Relaxed structures from a DFT study of atomic I adsorbed on Si-terminated tetragonal WSi2(112) precovered with 14.5 F per nm²

They can include metastable forms and reference structures, such as a clean host or a free molecule. Learned potentials proposed many of the starting structures, and made any amorphous part.

A slab (F18ISi60W24), relaxed in rev-vdW-DF2 with the first 48 atoms held:
103
Lattice="12.8777 0 0 -3.2607 9.6582 0 0 0 25" pbc="T T F"
Si 3.079 3.092 6
Si 9.518 3.092 6
Si -0.154 6.311 6
Si 6.285 6.311 6
Si 3.051 9.531 6
Si 9.49 9.531 6
Si 5.51 2.3 6.67
Si 11.949 2.3 6.67
Si 2.276 5.519 6.67
Si 8.715 5.519 6.67
Si -0.957 8.739 6.67
Si 5.482 8.739 6.67
W 1.479 1.485 7.322
W 7.918 1.485 7.322
W 4.685 4.705 7.322
W 11.124 4.705 7.322
W 1.451 7.924 7.322
W 7.89 7.924 7.322
Si 3.887 0.671 7.973
Si 10.326 0.671 7.973
Si 0.654 3.89 7.973
Si 7.093 3.89 7.973
Si 3.86 7.109 7.973
Si 10.299 7.109 7.973
Si 3.085 3.098 8.643
Si 9.524 3.098 8.643
Si -0.148 6.317 8.643
Si 6.29 6.317 8.643
Si 3.057 9.537 8.643
Si 9.496 9.537 8.643
W 5.493 2.283 9.294
W 11.932 2.283 9.294
W 2.26 5.503 9.294
W 8.699 5.503 9.294
W -0.973 8.722 9.294
W 5.465 8.722 9.294
Si 1.462 1.468 9.946
Si 7.901 1.468 9.946
Si 4.668 4.688 9.946
Si 11.107 4.688 9.946
Si 1.435 7.907 9.946
Si 7.874 7.907 9.946
Si 3.893 0.676 10.616
Si 10.332 0.676 10.616
Si 0.66 3.896 10.616
Si 7.099 3.896 10.616
Si 3.866 7.115 10.616
Si 10.304 7.115 10.616
W 9.479 3.103 11.177
W 6.291 6.304 11.245
W 3.081 3.098 11.313
W -0.149 6.288 11.265
W 3.055 9.531 11.259
W 9.489 9.518 11.299
Si 11.789 2.393 11.869
Si 8.695 5.496 11.929
Si 5.525 2.274 12.047
Si 2.226 5.487 12.056
Si -0.988 8.681 12.066
Si 5.497 8.703 12.05
Si 1.587 1.422 12.506
Si 7.959 1.515 12.53
Si 1.453 7.923 12.514
Si 11.056 4.667 12.58
Si 4.769 4.658 12.652
Si 7.949 8.005 12.808
W 3.882 7.094 13.137
W 3.946 0.72 13.237
W 10.336 0.764 13.163
W 0.572 3.817 13.194
W 7.213 3.913 13.183
W 10.343 7.009 13.178
Si 6.195 6.256 13.834
Si -0.329 1.43 13.935
Si 2.931 3.115 13.907
Si -0.327 6.085 13.949
Si 2.909 9.257 13.875
Si 9.088 2.509 14.425
Si 8.718 5.595 14.57
F 7.166 0.39 14.904
F 0.687 6.99 14.872
F 3.168 6.243 15.045
F -0.412 9.359 15.002
Si -1.898 8.497 15.073
F 0.579 0.451 15.237
F 6.092 2.822 15.188
Si 4.901 1.691 15.429
Si -0.304 3.845 15.614
Si 3.496 4.692 15.612
Si 7.104 9.497 15.559
F 10.953 3.59 15.666
F 8.295 8.432 15.87
F 8.61 2.377 15.954
F 5.824 8.672 16.076
F 4.928 4.982 16.247
F 3.93 2.566 16.448
F -0.261 5.185 16.51
F 5.332 0.645 16.558
F 0.287 2.726 16.598
F -1.847 8.134 16.617
F 10.676 0.914 16.709
F 2.436 4.649 16.786
I 8.437 5.483 17.003

A slab (F18ISi60W24), relaxed in rev-vdW-DF2 with the first 48 atoms held:
103
Lattice="12.8777 0 0 -3.2607 9.6582 0 0 0 25" pbc="T T F"
Si 3.079 3.092 6
Si 9.518 3.092 6
Si -0.154 6.311 6
Si 6.285 6.311 6
Si 3.051 9.531 6
Si 9.49 9.531 6
Si 5.51 2.3 6.67
Si 11.949 2.3 6.67
Si 2.276 5.519 6.67
Si 8.715 5.519 6.67
Si -0.957 8.739 6.67
Si 5.482 8.739 6.67
W 1.479 1.485 7.322
W 7.918 1.485 7.322
W 4.685 4.705 7.322
W 11.124 4.705 7.322
W 1.451 7.924 7.322
W 7.89 7.924 7.322
Si 3.887 0.671 7.973
Si 10.326 0.671 7.973
Si 0.654 3.89 7.973
Si 7.093 3.89 7.973
Si 3.86 7.109 7.973
Si 10.299 7.109 7.973
Si 3.085 3.098 8.643
Si 9.524 3.098 8.643
Si -0.148 6.317 8.643
Si 6.29 6.317 8.643
Si 3.057 9.537 8.643
Si 9.496 9.537 8.643
W 5.493 2.283 9.294
W 11.932 2.283 9.294
W 2.26 5.503 9.294
W 8.699 5.503 9.294
W -0.973 8.722 9.294
W 5.465 8.722 9.294
Si 1.462 1.468 9.946
Si 7.901 1.468 9.946
Si 4.668 4.688 9.946
Si 11.107 4.688 9.946
Si 1.435 7.907 9.946
Si 7.874 7.907 9.946
Si 3.893 0.676 10.616
Si 10.332 0.676 10.616
Si 0.66 3.896 10.616
Si 7.099 3.896 10.616
Si 3.866 7.115 10.616
Si 10.304 7.115 10.616
W 3.064 3.067 11.197
W -0.178 6.319 11.241
W 6.261 6.287 11.228
W 3.037 9.522 11.237
W 9.487 9.517 11.236
W 9.52 3.094 11.316
Si 5.477 2.278 11.967
Si 2.266 5.512 11.958
Si 8.629 5.493 12.047
Si 5.46 8.641 12.05
Si -1.011 8.749 12.027
Si 11.973 2.256 12.055
Si 7.859 7.924 12.482
Si 7.837 1.444 12.602
Si 1.522 1.505 12.551
Si 4.632 4.625 12.601
Si 11.154 4.764 12.552
Si 1.445 7.927 12.661
W 3.858 7.059 13.148
W 3.973 0.707 13.198
W 10.37 0.696 13.224
W 7.09 3.889 13.241
W 0.728 3.962 13.187
W 10.257 7.183 13.184
Si 3.038 3.01 13.761
Si -0.142 6.281 13.774
Si 3.137 9.406 13.808
Si 9.316 2.893 13.891
Si 8.854 8.891 14.412
Si 5.555 5.767 14.49
Si 8.648 0.149 14.986
Si -1.152 7.976 15.036
F -0.301 9.435 15.047
Si 11.708 1.702 15.069
F -0.287 3.13 15.053
F 10.114 3.642 15.149
Si 8.064 5.183 15.12
F 9.473 6.069 15.058
F 2.721 6.368 15.123
F 0.313 0.809 15.197
F 6.17 2.774 15.173
Si 1.746 5.024 15.333
F 7.09 6.605 15.332
Si 5.072 1.54 15.387
F 5.124 5.216 15.946
F 8.362 1.365 16.028
F 8.541 8.537 15.96
F 5.417 8.559 16.004
F 5.838 0.466 16.332
F 2.649 4.126 16.301
F 0.671 5.51 16.427
F 4.059 2.091 16.488
F 11.265 1.683 16.595
F 8.069 4.66 16.616
I -1.442 7.676 17.415

A slab (F18ISi60W24), relaxed in rev-vdW-DF2 with the first 48 atoms held:
103
Lattice="12.8777 0 0 -3.2607 9.6582 0 0 0 25" pbc="T T F"
Si 3.079 3.092 6
Si 9.518 3.092 6
Si -0.154 6.311 6
Si 6.285 6.311 6
Si 3.051 9.531 6
Si 9.49 9.531 6
Si 5.51 2.3 6.67
Si 11.949 2.3 6.67
Si 2.276 5.519 6.67
Si 8.715 5.519 6.67
Si -0.957 8.739 6.67
Si 5.482 8.739 6.67
W 1.479 1.485 7.322
W 7.918 1.485 7.322
W 4.685 4.705 7.322
W 11.124 4.705 7.322
W 1.451 7.924 7.322
W 7.89 7.924 7.322
Si 3.887 0.671 7.973
Si 10.326 0.671 7.973
Si 0.654 3.89 7.973
Si 7.093 3.89 7.973
Si 3.86 7.109 7.973
Si 10.299 7.109 7.973
Si 3.085 3.098 8.643
Si 9.524 3.098 8.643
Si -0.148 6.317 8.643
Si 6.29 6.317 8.643
Si 3.057 9.537 8.643
Si 9.496 9.537 8.643
W 5.493 2.283 9.294
W 11.932 2.283 9.294
W 2.26 5.503 9.294
W 8.699 5.503 9.294
W -0.973 8.722 9.294
W 5.465 8.722 9.294
Si 1.462 1.468 9.946
Si 7.901 1.468 9.946
Si 4.668 4.688 9.946
Si 11.107 4.688 9.946
Si 1.435 7.907 9.946
Si 7.874 7.907 9.946
Si 3.893 0.676 10.616
Si 10.332 0.676 10.616
Si 0.66 3.896 10.616
Si 7.099 3.896 10.616
Si 3.866 7.115 10.616
Si 10.304 7.115 10.616
W 9.49 3.087 11.197
W 3.035 9.529 11.24
W 9.486 9.525 11.22
W 3.07 3.096 11.32
W -0.131 6.287 11.28
W 6.298 6.315 11.279
Si 11.848 2.292 11.922
Si 5.525 2.276 12.037
Si 8.707 5.487 11.973
Si 5.469 8.713 12.032
Si 2.216 5.48 12.072
Si -1.014 8.714 12.067
Si 1.513 1.446 12.536
Si 11.115 4.656 12.527
Si 1.412 7.957 12.518
Si 7.926 1.503 12.566
Si 4.71 4.664 12.581
Si 8.053 8.038 12.709
W 10.283 0.733 13.149
W 3.888 7.098 13.132
W 3.93 0.759 13.249
W 0.589 3.769 13.249
W 7.179 3.945 13.204
W 10.368 7.006 13.171
Si 2.869 9.22 13.844
Si 2.961 3.114 13.936
Si 6.119 6.18 13.851
Si -0.365 6.009 14.029
Si 12.198 1.649 14.31
Si 9.117 2.568 14.437
Si 8.947 5.432 14.64
F 10.184 3.889 14.973
Si -1.941 8.518 15.04
F -0.468 9.396 15.022
F 6.185 2.953 15.075
F 3.172 6.303 15.058
F 0.56 6.835 15.104
F 0.452 0.431 15.174
F 6.717 7.347 15.18
Si 6.627 9.177 15.281
Si 5.091 1.714 15.352
Si 3.595 4.772 15.584
Si 0.367 3.567 15.734
F 8.629 2.218 15.942
F 11.94 2.309 15.991
F 5.22 9.111 16.046
F 5.055 5.051 16.171
F 5.95 0.725 16.289
F 4.2 2.413 16.52
F 7.701 9.258 16.469
F 1.385 2.656 16.576
F -1.966 8.194 16.598
F -0.243 4.636 16.746
F 2.658 4.775 16.868
I 8.579 5.572 17.088

A slab (F18ISi60W24), relaxed in rev-vdW-DF2 with the first 48 atoms held:
103
Lattice="12.8777 0 0 -3.2607 9.6582 0 0 0 25" pbc="T T F"
Si 3.079 3.092 6
Si 9.518 3.092 6
Si -0.154 6.311 6
Si 6.285 6.311 6
Si 3.051 9.531 6
Si 9.49 9.531 6
Si 5.51 2.3 6.67
Si 11.949 2.3 6.67
Si 2.276 5.519 6.67
Si 8.715 5.519 6.67
Si -0.957 8.739 6.67
Si 5.482 8.739 6.67
W 1.479 1.485 7.322
W 7.918 1.485 7.322
W 4.685 4.705 7.322
W 11.124 4.705 7.322
W 1.451 7.924 7.322
W 7.89 7.924 7.322
Si 3.887 0.671 7.973
Si 10.326 0.671 7.973
Si 0.654 3.89 7.973
Si 7.093 3.89 7.973
Si 3.86 7.109 7.973
Si 10.299 7.109 7.973
Si 3.085 3.098 8.643
Si 9.524 3.098 8.643
Si -0.148 6.317 8.643
Si 6.29 6.317 8.643
Si 3.057 9.537 8.643
Si 9.496 9.537 8.643
W 5.493 2.283 9.294
W 11.932 2.283 9.294
W 2.26 5.503 9.294
W 8.699 5.503 9.294
W -0.973 8.722 9.294
W 5.465 8.722 9.294
Si 1.462 1.468 9.946
Si 7.901 1.468 9.946
Si 4.668 4.688 9.946
Si 11.107 4.688 9.946
Si 1.435 7.907 9.946
Si 7.874 7.907 9.946
Si 3.893 0.676 10.616
Si 10.332 0.676 10.616
Si 0.66 3.896 10.616
Si 7.099 3.896 10.616
Si 3.866 7.115 10.616
Si 10.304 7.115 10.616
W 3.073 3.091 11.223
W -0.17 6.312 11.247
W 6.26 6.292 11.25
W 9.49 9.501 11.248
W 9.518 3.09 11.3
W 3.039 9.528 11.252
Si 2.217 5.548 11.883
Si 11.972 2.209 12.048
Si 5.486 2.293 11.988
Si 8.691 5.474 12.009
Si 5.449 8.72 11.968
Si -0.989 8.702 12.081
Si 1.524 1.502 12.527
Si 11.142 4.715 12.479
Si 7.85 1.438 12.591
Si 1.464 7.943 12.598
Si 7.869 7.888 12.581
Si 4.636 4.643 12.731
W 0.703 3.954 13.141
W 3.793 7.084 13.089
W 3.962 0.738 13.206
W 10.342 0.675 13.24
W 7.129 3.9 13.273
W 10.343 7.124 13.289
Si 6.482 6.239 13.743
Si 9.342 2.889 13.848
Si 3.029 3.026 13.773
Si 3.097 9.403 13.872
Si -0.606 5.717 14.303
Si 2.507 5.35 14.476
Si 8.788 8.821 14.537
F 5.269 6.871 14.732
Si 8.584 0.295 15.05
F -0.071 2.948 15.036
F 10.336 3.625 14.971
F 2.691 0.077 15.056
Si 11.669 1.71 15.077
Si -1.163 8.175 15.121
F 6.06 2.929 15.172
F 9.346 6.009 15.183
F 0.376 7.543 15.301
F 0.146 0.586 15.351
Si 4.958 1.682 15.381
Si 8.069 4.971 15.486
F -0.863 5.406 15.874
F 8.277 1.604 15.963
F 8.303 8.317 15.985
F 5.381 8.848 16.209
F 7.03 5.91 16.288
F 5.684 0.703 16.437
F 3.897 2.366 16.386
F 11.207 1.778 16.594
F -1.709 8.142 16.615
F 8.572 4.087 16.706
I 2.674 5.471 16.915

A slab (F18Si60W24), relaxed in rev-vdW-DF2 with the first 48 atoms held:
102
Lattice="12.8777 0 0 -3.2607 9.6582 0 0 0 25" pbc="T T F"
Si 3.079 3.092 6
Si 9.518 3.092 6
Si -0.154 6.311 6
Si 6.285 6.311 6
Si 3.051 9.531 6
Si 9.49 9.531 6
Si 5.51 2.3 6.67
Si 11.949 2.3 6.67
Si 2.276 5.519 6.67
Si 8.715 5.519 6.67
Si -0.957 8.739 6.67
Si 5.482 8.739 6.67
W 1.479 1.485 7.322
W 7.918 1.485 7.322
W 4.685 4.705 7.322
W 11.124 4.705 7.322
W 1.451 7.924 7.322
W 7.89 7.924 7.322
Si 3.887 0.671 7.973
Si 10.326 0.671 7.973
Si 0.654 3.89 7.973
Si 7.093 3.89 7.973
Si 3.86 7.109 7.973
Si 10.299 7.109 7.973
Si 3.085 3.098 8.643
Si 9.524 3.098 8.643
Si -0.148 6.317 8.643
Si 6.29 6.317 8.643
Si 3.057 9.537 8.643
Si 9.496 9.537 8.643
W 5.493 2.283 9.294
W 11.932 2.283 9.294
W 2.26 5.503 9.294
W 8.699 5.503 9.294
W -0.973 8.722 9.294
W 5.465 8.722 9.294
Si 1.462 1.468 9.946
Si 7.901 1.468 9.946
Si 4.668 4.688 9.946
Si 11.107 4.688 9.946
Si 1.435 7.907 9.946
Si 7.874 7.907 9.946
Si 3.893 0.676 10.616
Si 10.332 0.676 10.616
Si 0.66 3.896 10.616
Si 7.099 3.896 10.616
Si 3.866 7.115 10.616
Si 10.304 7.115 10.616
W 3.07 3.091 11.224
W 6.252 6.293 11.245
W 9.518 3.091 11.3
W -0.167 6.313 11.257
W 3.039 9.525 11.257
W 9.49 9.499 11.251
Si 2.223 5.546 11.861
Si 11.966 2.201 12.033
Si 5.488 2.294 11.985
Si 8.693 5.476 12.004
Si 5.447 8.718 11.954
Si -0.992 8.704 12.082
Si 1.52 1.497 12.529
Si 11.136 4.71 12.475
Si 7.849 1.438 12.598
Si 7.862 7.891 12.58
Si 1.454 7.952 12.589
Si 4.646 4.647 12.719
W 0.7 3.94 13.141
W 3.787 7.101 13.124
W 3.967 0.74 13.213
W 10.337 0.676 13.238
W 7.131 3.907 13.27
W 10.349 7.126 13.292
Si 6.527 6.254 13.744
Si 9.342 2.892 13.849
Si 3.042 3.029 13.772
Si 3.095 9.436 13.879
Si 2.456 5.366 14.313
Si -0.611 5.72 14.281
Si 8.786 8.815 14.539
F 5.298 6.883 14.72
F -0.082 2.935 15.031
F 10.337 3.625 14.973
F 2.693 0.084 15.065
Si 8.582 0.303 15.052
Si 11.659 1.699 15.079
Si -1.148 8.174 15.133
F 6.079 2.947 15.159
F 9.355 6.005 15.194
F 0.392 7.556 15.328
F 0.137 0.577 15.358
Si 4.931 1.744 15.38
Si 8.077 4.969 15.491
F -0.818 5.399 15.859
F 8.271 1.608 15.968
F 8.292 8.308 15.983
F 5.368 8.854 16.209
F 3.892 2.525 16.349
F 7.029 5.897 16.292
F 5.602 0.77 16.471
F 11.195 1.768 16.595
F -1.712 8.141 16.62
F 8.579 4.082 16.71
